## Hf₂NO in R-3m
DFT-LDA results
mean atomic volume: 11.2 Å3/atom

## Ni₄AgCuSn₂ in R-3m
DFT-LDA results
N(E) within ~0.2 eV of E_F: 0.572 states/eV per atom

## Li3Pb in Fm-3m, on the lattice of Li3Ge
DFT (PBEsol) results
softest optical mode frequency at q = 0 (negative if unstable): 271.3 cm^-1

## Cd₆S₃Se₂Te in Cm
DFT (PBEsol) results
reciprocal of the direction-averaged inverse hole effective mass: 0.213 m₀